Within r2SCAN+rVV10, CH3COOH on the clean Co(0001) surface (adsorbed without dissociation, 1.19/nm²) is found to have a shortest bond from adsorbate O to surface Co of 2.06 Å, a largest change in C-O bond length on adsorption of -0.051 Å, a largest change in O-H bond length on adsorption of 0.032 Å and a largest change in C-C bond length on adsorption of -0.017 Å.